Simulation summary

Calculations on monoclinic Zr2NbCN2 in Cm with DFT-PBEsol yield a mean C–neighbor distance (5 nearest neighbors) of 2.229 Å.